orthorhombic SiGeS2Se2 in Imma by rev-vdW-DF2 (remark: doubtful: it includes the strain energy of another functional's geometry) → energy of mixing from SiSSe and GeSSe in the Cmmm structure 0.570 meV/atom
orthorhombic SiGe3S4Se4 in Imm2 by rev-vdW-DF2 (remark: doubtful: it includes the strain energy of another functional's geometry) → energy of mixing from SiSSe and GeSSe in the Cmmm structure 1.475 meV/atom